First-principles data

| compound | space group | theory | remark | magnetic moment per atom [μB per atom] |
|---|---|---|---|---|
| LuRh | Pm-3m | r²SCAN+rVV10 | - | 0.00 |
| orthorhombic perovskite lanthanum scandate | - | DFT (r2SCAN) | - | 0.00 |
| HoNi₂Ge₂ | I4/mmm, no. 139 | DFT (r2SCAN) | 4f moments left out | 0.00 |
| periclase (magnesium oxide) | - | DFT (r2SCAN) | - | 0.00 |